| crystal | system | method | remark | molecular ΔE_ads (negative for binding) [eV] |
|---|---|---|---|---|
| methylated a-SiO2 representing SiOCH, with surface densities of 2.8 nm⁻² for Si-CH3 and 1.4 nm⁻² for OH | tricarbonyl(trimethylenemethane)ruthenium adsorbed on a full inhibitor layer of (dimethylamino)dimethyl(3,3,3-trifluoropropyl)silane (bound by SiMe2(C2H4CF3)(NMe2) + H* → SiC5H10F3* + C2H7N; 0.7 per nm²), 1.45 nm² cell | HSE06-D3(BJ)//r2SCAN+rVV10 | not checked against measurements; one patch of a glass that a learned potential made; the slab may have a lower form | -0.63 |
| a-Si3N4 with 4.3 NH2/nm² and 4.3 NH/nm² | H2O adsorbed on a full inhibitor layer of acetic acid (bound by AcOH + NH2* → C2H3O2* + NH3; 4.3 per nm²), 1.16 nm² cell | ωB97M-V//r2SCAN+rVV10 | r2SCAN+rVV10 missed its lab check on layers' densities and losses; one patch of a glass that a learned potential made; the slab has a lower form | -0.61 |